Calculated properties

PBEsol predicts that hcp Ru (20$\bar{2}$1)[1$\bar{2}$10] symmetric tilt grain boundary containing Co (one solute atom per 0.72 nm²) (remark: the same calculation in r2SCAN missed its lab check) has a segregation energy from a substitutional site in bulk Ru (negative if bound) (most stable site) of -0.34 eV.